Simulation summary

HfZr (space group P6̄m2), (0001) surface plane; r2SCAN meta-GGA; surface energy 1.88 J/m²